Within B2GP-PLYP-D3(BJ)//ωB97X-D3(BJ), gaseous LaCl (name: lanthanum monochloride) (remark: a ground state's spin is unsure) is found to have a singlet-to-triplet electronic energy change of 0.10 eV.
gaseous MoCpCl(CO)2 (name: dicarbonylchloro(cyclopentadienyl)molybdenum) was studied in r2SCAN-D4//ωB97X-D3(BJ) (remark: a ground state's spin is unsure), where its singlet-to-triplet electronic energy change equals 0.06 eV.
Within ωB97M-V//ωB97X-D3(BJ), gaseous RuOI⁺ (singlet, cation of: iodooxoruthenium) (remark: the triplet is spin-contaminated, so the true gap may differ much; a ground state's spin is unsure; spin-contaminated) is found to have a singlet-to-triplet electronic energy change of 0.31 eV.
Within r2SCAN-D4//ωB97X-D3(BJ), gaseous RuO2(OH)⁻ (singlet, anion of: hydroxodioxoruthenium) is found to have a singlet-to-triplet electronic energy change of 0.22 eV.
gaseous FeCpEt(CO) (name: carbonyl(cyclopentadienyl)(ethyl)iron) was studied in r2SCAN-D4//ωB97X-D3(BJ) (remark: a ground state's spin is unsure), where its singlet-to-triplet electronic energy change equals 0.27 eV.
gaseous NbO(OH)2⁻ (singlet, anion of: dihydroxooxoniobium) was studied in PBE0-D3(BJ)//ωB97X-D3(BJ), where its singlet-to-triplet electronic energy change equals 0.28 eV.
gaseous La(iPr-fmd) (name: (N,N'-diisopropylformamidinato)lanthanum) was studied in r2SCAN-D4//ωB97X-D3(BJ) (remark: a ground state's spin is unsure), where its singlet-to-triplet electronic energy change equals -0.21 eV.
gaseous ZrS (name: zirconium monosulfide) was studied in B2GP-PLYP-D3(BJ)//ωB97X-D3(BJ) (remark: a ground state's spin is unsure), where its singlet-to-triplet electronic energy change equals 0.03 eV.
gaseous RuOBr2 (name: dibromooxoruthenium) was studied in ωB97M-V//ωB97X-D3(BJ) (remark: a ground state's spin is unsure), where its singlet-to-triplet electronic energy change equals 0.16 eV.
gaseous Fe(CO)(NO)⁻ (singlet, anion of: carbonyl(nitrosyl)iron) was studied in B2GP-PLYP-D3(BJ)//ωB97X-D3(BJ) (remark: the triplet is spin-contaminated, so the true gap may differ much), where its singlet-to-triplet electronic energy change equals 0.37 eV.
Within PBE0-D3(BJ)//ωB97X-D3(BJ), gaseous RhBr4⁺ (singlet, cation of: rhodium tetrabromide) is found to have a singlet-to-triplet electronic energy change of 0.58 eV and an E_el(S = 2) − E_el(S = 0) of 0.70 eV.
gaseous IrS2⁺ (singlet, rearranged, cation of: iridium disulfide) was studied in PBE0-D3(BJ)//ωB97X-D3(BJ) (remark: a ground state's spin is unsure), where its singlet-to-triplet electronic energy change equals -0.03 eV.
gaseous Ta(OEt)2⁺ (singlet, cation of: diethoxotantalum) was studied in B2GP-PLYP-D3(BJ)//ωB97X-D3(BJ) (remark: a ground state's spin is unsure), where its singlet-to-triplet electronic energy change equals 0.02 eV.
Within B2GP-PLYP-D3(BJ)//ωB97X-D3(BJ), gaseous ScI2⁻ (singlet, anion of: scandium diiodide) is found to have a singlet-to-triplet electronic energy change of 0.19 eV.
Within ωB97M-V//ωB97X-D3(BJ), gaseous HfClBr (name: bromochlorohafnium) (remark: spin-contaminated) is found to have a singlet-to-triplet electronic energy change of 0.56 eV.
Within ωB97M-V//ωB97X-D3(BJ), gaseous MoO2(OiPr)⁻ (singlet, anion of: isopropoxodioxomolybdenum) is found to have a singlet-to-triplet electronic energy change of 0.27 eV.